Computed values

Ba3U2Zr2O13 (I4/mmm, #139), no spin / r²SCAN / average volume per atom 14.8 Å³ per atom
Cs3Au3Sb2 (I-43m, #217) / r²SCAN / average volume per atom 36.6 Å³ per atom